HISS run on O vacancy with added H and F near the interface of SiO2 on Si0.75Ge0.25(001) strained to Si, depth in Si0.75Ge0.25 = 0.3 Å, relative to interface 1 (remark: one site in one model; shallow levels aren't counted) finished: stable charge state q for EF anywhere in the Si0.75Ge0.25 band gap = 0.00 e